formula, case, theory, remark, result
reaction Mo(C6H6)2* → Mo(cyclo[CCHCHCHCHCH])(C6H6)* + H* on Mo(110) precovered with 11.4 O per nm², 1.75 nm² cell, rev-vdW-DF2, "this method puts whole depositions too far uphill; includes a transfer of charge that depends on the cell, and is probably overstated; the layer rearranges into a higher form than its reference, and a lower one may exist; the layer has a lower arrangement that the search missed", reaction energy for separately adsorbed reactants and products -1.43 eV
the reaction cyclo[C(CHC)CHCHCHCH]* → CHCHCHC(CH)CHC* on Ru(0001) precovered with 3.9 O per nm², 1.02 nm² cell, rev-vdW-DF2, "not checked against measurements; the layer rearranges into a higher form than its reference, and a lower one may exist", reaction energy for separately adsorbed reactants and products 0.64 eV
AlH2I(ads) → AlHI(ads) + H(ads) on NiAl(110) with mixed Al/Ni termination, -, rev-vdW-DF2, this method puts whole depositions too far uphill, reaction energy for separately adsorbed reactants and products -0.23 eV
a-SiO2 (4.1 OH/nm²), "reaction WCl5 → WCl4* + Cl*, 1.45 nm² cell", optB88-vdW//r²SCAN+rVV10, not checked against measurements; one patch of a glass that a learned potential made; the slab has a lower form, reaction energy from the separated reactants to the adsorbed products -1.31 eV